Task: estimate the r2SCAN+rVV10 result for Ti3Cu3Sb4 in Fdd2, No. 43.
Answer: volume 19.2 Å³/atom

Task: estimate the DFT (r2SCAN) result for a (112)-oriented Mo2MnB4 surface in Immm, No. 71.
Answer: workfunction 4.75 eV

Task: estimate the DFT (r2SCAN) result for SrMg3In in P4/nmm.
Answer: E_form -0.26 eV per atom

Task: estimate the hybrid DFT (HSE06) result for Sr2TiGeO6 in I41/amd, No. 141.
Answer: calculated E_g^dir 3.98 eV and calculated energy gap including spin-orbit interaction 3.96 eV

Task: estimate the DFT (r2SCAN) result for Ca3Sc in P312, No. 149 (spin-unpolarized).
Answer: calculated E_g 0.00 eV

Q: What does DFT (r2SCAN) give for Ti2FeN in P4/nmm, No. 129?
A: The density is 6.14 g/cc, the decomposition energy ΔE_d (compound minus competing phases) is 49 meV/atom, the cohesive energy per atom is 5.79 eV per atom and the D(E_F) is 0.31 per eV per atom.

Q: What does DFT (r2SCAN) give for the (100) surface of Nb6BiSb in F4132?
A: The workfunction is 3.77 eV.

Task: estimate the DFT (r2SCAN) result for a (10-10)-oriented V2GaC MAX phase surface.
Answer: surface energy per unit area 2.09 J m⁻²

Q: What does DFT (r2SCAN) give for Co2Ni4B in I4/mmm, No. 139?
A: The volume is 9.8 Å³/atom.

Q: What does hybrid DFT (HSE06) give for CdFe2Te4 in I-4, No. 82?
A: The calculated E_g^dir is 1.51 eV, the calculated energy gap including spin-orbit interaction is 1.26 eV, the density is 5.37 g/cc and the decomposition energy ΔE_d (compound minus competing phases) is 161 meV/atom.

Task: estimate the r2SCAN+U result for Ti2RuO6 in P21/c, No. 14.
Answer: calculated E_g 1.62 eV

Task: estimate the DFT (r2SCAN) result for Al3O4 in P63/mmc, No. 194.
Answer: net spin moment 0.00 μB per atom

Q: What does r2SCAN+U give for Fe2OsO6 in Pbcn?
A: The volume is 10.4 Å³/atom.

Q: What does DFT (r2SCAN) give for Al3NbO6 in R-3m, No. 166?
A: The E_form is -2.81 eV per atom.

Task: estimate the DFT (r2SCAN) result for the (10-12) surface of ZrTi3Cr2Mn3Fe3 in P3m1.
Answer: surface energy per unit area 2.40 J m⁻²

Task: estimate the r2SCAN+U+rVV10 result for MnF6 in P-1, No. 2.
Answer: resultant moment per magnetic site with spin orientations relaxed 1.00 Bohr magnetons

Task: estimate the DFT (r2SCAN) result for ReCo2Pt in I-4m2, No. 119.
Answer: calculated E_g 0.00 eV

Q: What does DFT (r2SCAN) give for AgScMoO5 in C2/m, No. 12?
A: The volume is 16.4 Å³/atom.

Q: What does r2SCAN+rVV10 give for LaNbS4 in Pc?
A: The E_form is -1.60 eV per atom.

Q: What does DFT (r2SCAN) give for Nb5Ru4B in I4/mmm, No. 139 (spin-unpolarized)?
A: The density is 9.54 g/cc, the cohesive energy per atom is 6.67 eV per atom and the D(E_F) is 0.655 per eV per atom.

Task: estimate the r2SCAN+rVV10 result for LaGeO2(PO4) in P-421m.
Answer: volume 12.8 Å³/atom

Q: What does DFT (r2SCAN) give for V7Mn8Ge in Pm-3m, No. 221?
A: The maximum local magnetic moment is 2.87 Bohr magnetons, the volume magnetization μ_0M is 0.29 T and the magnitude of the spin polarization at the Fermi level is 53 %.

Task: estimate the DFT (r2SCAN) result for SrCrO2 in Cmcm, No. 63.
Answer: maximum local magnetic moment 2.76 Bohr magnetons, volume magnetization μ_0M 0.00 T and magnetic energy difference ΔE = E_other − E_FM (lowest-energy other order) -247 meV per magnetic atom

Q: What does HSE06 fit to orders give for BaMgFe4O8 in P-31m, No. 162 (transition: Néel)?
A: The MFA antiferromagnetic ordering temperature T_N by total-energy mapping with the HSE06 hybrid functional is 1259 K, the HSE06 Weiss constant from a fit to ordered spin states is -1247 K, the magnon bandwidth from HSE06 energy mapping is 131 meV and the spin-wave velocity v_sw from exchange constants fitted to magnetic orders in HSE06 is 34.6 km/s.